Calculated properties

A C atom (in C4H10N; bonded to 2 H, N and C; one of 2 alike) of reacted Ta(NtBu)(NEt2)3 (split into C12H29N3Ta (on Si) and C4H10N (on Si)) on clean Si(100)-p(2×2) with buckled dimers (coverage = 0.42/nm2) was studied in HSE06 ΔSCF on r2SCAN+rVV10 geometries (remark: its lab check passed, but had no case like this; other products may be lower), where its BE(C 1s) relative to E_vac of the surface prior to adsorption (single-line experimental calibration) equals 290.43 eV.